Crystal, Symmetry, Case, Method, Remark, Phonon frequency at 50% thermal conductivity accumulation [THz], Λph at 50% cumulative κph [nm]
4H-SiC, P6₃mc, "Au_C defect, 4H structure at 300 K, h site of the C sublattice, defect charge +3, 1 × 10^20 defects per cm³, scattering by free carriers omitted, single-mode RTA", HSE06 (partly with r²SCAN force constants) + T-matrix and Boltzmann transport, "the same calculation in r2SCAN missed its lab check on dopants that give free carriers; the defect's scattering is probably a little low; from a small supercell, whose images affect the defect strongly", 5.4, 180